Q: What does r2SCAN on HSE06 geometries give for Sn on Si's site next to interstitial O in alpha-quartz SiO2 (P3221) (charge +1, spin 1/2, about C1 symmetry, nucleus: Si with 4 O at 1.58 to 1.74 Å, 2.32 Å from the atom with the most spin)?
A: The spin density integrated over the atom's Voronoi cell is 0.000 electrons.

Q: What does HSE06 give for Cr in an interstitial position in Si (elemental silicon) (charge +1, spin 5/2, about Td symmetry, nucleus: Si with 4 Si at 2.36 Å, 6.09 Å from the atom with the most spin, mean of 24 alike)?
A: The spin density integrated over the atom's Voronoi cell is 0.004 electrons and the PAW-sphere p spin population of the atom is 0.001 electrons.

Q: What does RPBE//rev-vdW-DF2 give for the reaction Al(CH3CH(CH2)CH3)(CH2CHCH2)* → Al(CH2CHCH2)* + CH3CH(CH2)CH3* on Al/Co-terminated CoAl(110)?
A: The activation barrier relative to the adsorbed reactant is 1.51 eV.

Task: estimate the optB88-vdW//rev-vdW-DF2 result for the dissociation of adsorbed MoCl4 into adsorbed MoCl3 and Cl on O-precovered Mo(110) (6.2 O atoms per nm²) (lateral cell area: 1.12 nm²) (remark: the same calculation in rev-vdW-DF2 missed its lab check on clean surfaces' barriers; the layer rearranges into a higher form than its reference, and a lower one may exist; it may split as it lands).
Answer: activation barrier relative to the adsorbed reactant 0.43 eV

Q: What does r2SCAN on r2SCAN+rVV10 geometries give for one NH3 molecule in hydrogenated amorphous SiCN with 39 atomic percent hydrogen (simulated as Si36N22C28H54) (remark: not checked against measurements; the glass is a bond-switching model; in some cells a lower path may be missing)?
A: The activation energy for permeation, from the gas phase to the top of the easiest path through the glass (median of 5 cells) is 0.45 eV and the migration barrier from the lowest-energy site to the highest saddle point on the most favorable path through the glass, median across 5 simulation cells is 0.88 eV.

Task: estimate the PBEsol ΔSCF on r2SCAN+rVV10 geometries result for a Si atom (in ClH2Si; bonded to 2 H and Cl, and to Ta of the surface) of reacted SiH2Cl2 (split into ClH2Si (on Ta) and Cl (on Ta)) on clean c-TaN(100) with a distorted structure (adsorption density 0.65 nm⁻²) (remark: its lab check passed, but had no case like this; the thin slab distorts; the surface is metastable, as it has a lower form; the slab is probably too thin, so it may be 0.4 eV off; other products may be lower).
Answer: silicon 2p3/2 electron binding energy below the Fermi level after calibration against a single experimental peak 100.48 eV

Q: What does rev-vdW-DF2 give for the reaction cyclo[C(CH2CH3)CH2CHCHCHCH]* → PhEt* + H* on Ru(10-15) (PhEt: ethylbenzene)?
A: The TS C···H distance (bond cleavage) is 1.25 Å, the abs(ν_imag) at the TS, rigid slab is 121 cm-1, the net Bader charge on the adsorbate in the activated complex is -0.25 e and the ZPVE correction to the forward barrier height is -0.11 eV.

Q: What does transition-state theory on r2SCAN+rVV10 give for one CH4 molecule in carbon-doped oxide (SiCOH) with two CH3 for every three Si (amorphous Si27C18O45H54 model) (remark: not checked against measurements; the glass is a bond-switching model; uncertain by an order of magnitude or more; a real film may be far more permeable; in some cells the gas only turns or shifts at the saddle, or one of the path's saddles is unconfirmed, so the barrier may be too low, or a lower path may be missing, or the top is approximate, as no saddle converged, or what the saddle joins is unconfirmed, or the barrier is only a lower bound for its path)?
A: The log10 of the permeation coefficient in mol/(m·s·Pa) (low-pressure limit, 25 °C, median of 5 cells) is -17.7, the log10 of the permeation coefficient in mol/(m·s·Pa) (low-pressure limit, 200 °C, median of 5 cells) is -16.4 and the log10 of the permeation coefficient in mol/(m·s·Pa) (low-pressure limit, 400 °C, median of 5 cells) is -15.7.

Q: What does optB88-vdW//r2SCAN+rVV10 give for the reaction [C4H8O]H* + HfCl4 → [C4H8O]HfCl3* + HCl at a full inhibitor layer of butanal (bound by butanal + H* → C4H9O*; 3.0 per nm²), less one molecule per cell, on hydroxylated m-ZrO2(-111) with 4.5 × 10¹⁴ bridging OH/cm² (slab cell with a surface area of 1.33 nm²) (remark: not checked against measurements; an unconfirmed saddle)?
A: The transition-state energy referenced to the reactants at infinite separation is -0.49 eV and the ΔE‡ (from the adsorbed state) is 2.21 eV.

Task: estimate the HSE06 result for Si-doped wurtzite AlN with Si on 18.8% of cation sites and charge-compensating vacancies on 6.25% of cation sites (zero stress, single Al36Si9N48 SQS, monodomain state) (remark: the same calculation in r2SCAN+rVV10 missed its lab check).
Answer: piezo coefficient d33 5.7 pm/V, piezo coefficient d31 -2.3 pm/V, piezo coefficient d15 -2.6 pm/V and effective piezoelectric coefficient d33,f of a clamped film along c 4.38 pm/V

Task: estimate the LDA result for an anatase TiO2 supercell of 8 formula units with 2 Al substituting for Ti and 2 F for O (relaxed to zero stress, lowest-energy configuration sampled) (remark: the same calculation in r2SCAN+rVV10 missed its lab check; these methods wrongly put other TiO2 phases below rutile).
Answer: energy difference ΔE relative to the rutile structure 31.7 meV per formula unit

Q: What does r2SCAN+rVV10 give for a full inhibitor layer of thiophene (bound by thiophene → C4H3S* + ½ H2) on bare Cu(111) (1.48 nm² cell, 4.7 molecules per nm²) (remark: the full layer is unfavourable at 200 °C and 100 Pa)?
A: The maximum pinhole diameter after loss of the most weakly bound molecule is 2.0 Å, the fractional surface coverage by the molecules' van der Waals spheres is 0.95, the diameter of the largest pinhole in the layer is 0.8 Å and the mean top-atom height of the adsorbed molecules above the surface is 5.0 Å.

Task: estimate the PBEsol + spin-orbit coupling + Boltzmann transport result for Si-terminated MnP-type PtSi(001) with a flat, clean surface (cut with its top layer 0.66 Å above the next (Pt) layer, primitive surface cell) (remark: the same calculation in r2SCAN missed its lab check on pure metals).
Answer: surface diffuseness 1 − p (0 = fully specular) 0.084, dρ/d(1/t) per surface in the thick-film limit, averaged over transport directions 2.20 μΩ cm nm, dρ/d(1/t) per surface in the thick-film limit, J ∥ [010] 4.01 μΩ cm nm, dρ/d(1/t) per surface in the thick-film limit, J ∥ [100] 0.43 μΩ cm nm, non-specularity 1 − p of electron scattering, unrelaxed geometry (0 if specular) 0.080 and thickness-normalized surface resistivity contribution, Δρ·t per surface, thick film, hypothetical perfectly diffuse surface 26.37 μΩ cm nm

Q: What does r2SCAN on r2SCAN+rVV10 geometries give for an F atom (in F4H2NW; bonded to W; accepting an H bond from N; one of 3 alike) of the adsorbed product of the step N-WF5* + NH3 → N-WF4(NH2)* + HF (earlier: WF6 binds at N-H and loses F as HF) on (0001) surface of β-Si3N4 with NH2 and NH coverages of 6.0 and 6.0 nm⁻² (adsorption density 0.67 nm⁻²) (remark: the product may have lower forms)?
A: The atoms-in-molecules (AIM) charge on F in the ground state is -0.68 e, the F Bader charge (core-hole state, incl. hole charge) is 0.01 e, the number of electrons gained by the adsorbate on core-hole formation from Bader analysis, which overestimates the charge transfer is 0.22 and the spread of initial-state F 1s binding-energy shifts over like sites (maximum minus minimum) is 0.55 eV.

Q: What does r2SCAN-D4//ωB97X-D3(BJ) give for the gas-phase dissociation SiCl3(acac) → SiCl3 + acac (acac: acetylacetonato) (remark: not checked against measurements)?
A: The energy required to break the bond at T = 0 K is 3.93 eV.

Q: What does HSE06 ΔSCF give for an O atom (bonded to 1 H at 0.96 Å and 1 Si at 1.60 Å with an angle of 120°; 3.9 Å from the defect's centre; 3.4 Å into the amorphous SiO2 from the interface at the Si face (0001) of 4H-SiC) at interstitial H (charge -1; 4.7 Å into the amorphous SiO2 from the interface at the C face (000-1) of 4H-SiC) in a stack of SiO2/4H-SiC (polar faces) (remark: atoms' shifts narrowly missed their lab check; one small model of the interface)?
A: The O 1s core-level shift relative to the same atom in the defect-free structure is -0.59 eV.

Task: estimate the ωB97M(2) with measured sublimation enthalpies and rev-vdW-DF2's formation energy of the solid result for the reaction MoCl5(g) + Si2Cl6(g) + 11/2 H2(g) → MoSi2(s) + 11 HCl(g) (remark: the same calculation in ωB97M-V missed its lab check).
Answer: 298 K reaction enthalpy 2.11 eV

Q: What does r2SCAN+rVV10 give for a free-standing (011) film of 3 cation layers cut from monoclinic (P21/c) HfO2 (bare) (remark: not checked against measurements)?
A: The average bond length d_avg of O coordinated to 2 metal atoms at the surface with higher E_vac is 1.98 Å, the mean Bader charge qB of oxygen with 2 cation neighbours at the face where the vacuum level is higher is -1.24 e, the average bond length d_avg of O coordinated to 3 metal atoms at the surface with higher E_vac is 2.11 Å and the mean Bader charge qB of oxygen with 3 cation neighbours at the face where the vacuum level is higher is -1.32 e.

Q: What does HSE06 give for Y on In's site in zinc-blende InSb (F-43m) (remark: this method missed its lab check)?
A: The stable dopant charge state q (the only one) is 0.00 e.

Q: What does HISS give for a Zn vacancy in monoclinic InGaZnO4 (indium gallium zinc oxide) (#10) (ordered-cation model, N↑ − N↓ equivalent to 1 μB at q = -1 and 0 μB at q = -2) (remark: one charge is never the lowest (negative U); such values missed their lab check)?
A: The vertical luminescence energy for conduction-band electron capture, initial defect charge -1 is 1.06 eV, the E_abs for electron photoemission to the conduction band from q = -2 (vertical) is 3.56 eV, the Eem for hole capture at q = -2 (vertical, if radiative) is 0.48 eV and the E_abs for hole photoemission to the valence band from q = -1 (vertical) is 2.98 eV.

Task: estimate the r2SCAN result for P on an Al site at the Σ7 (321)[-111] symmetric tilt grain boundary of CsCl-structured RuAl (Γ = 1/1.00 atoms/nm²) (remark: not checked against measurements).
Answer: lowest segregation energy, referenced to a substitutional site in bulk RuAl (negative values favour segregation) -0.58 eV

Q: What does RPBE give for S substituting for Si at the coincidence interface of Si-terminated CoSi2(111) with bcc Ta(110) (one solute per 1.22 nm² of interface, lattice-matched at 5:8 surface cells with a 24.7° twist, mismatch strain of 0.5% and -1.5% taken up by Ta) (remark: the same calculation in r2SCAN missed its lab check; an idealized interface, with no sites tried inside the Ta; the conductor would break within itself first)?
A: The Rice-Wang change in cleavage work per impurity atom (negative when embrittling), impurity left on the CoSi2 side of the cleaved interface is -1.09 eV.

Q: What does r2SCAN with semicore states give for an In atom (bonded to 5 O at 2.03 to 2.25 Å) in amorphous In-Ga-Zn oxide (In:Ga:Zn = 3:1:2) (defect-free, quenched sample 6) (remark: such values missed their lab check, which had only other elements; a learned potential made the glass)?
A: The quadrupole coupling constant C_Q of ¹¹⁵In is 128 MHz.

Task: estimate the r2SCAN+rVV10 result for an isolated Cu adatom at the A-type step (square microfacet) of Co(0001) (remark: this method missed its lab check on barriers).
Answer: terrace hopping barrier, upper terrace 0.076 eV, migration barrier along the step bottom, by hopping 0.239 eV, interlayer hopping barrier Ea, upper step edge → lower terrace 0.651 eV, Ehrlich-Schwoebel (ES) barrier, hopping mechanism, as descent saddle minus terrace saddle 0.605 eV, step-descent barrier by exchange, from the upper step edge 0.369 eV and ΔEES for the exchange mechanism, ETS(descent) − ETS(terrace) 0.323 eV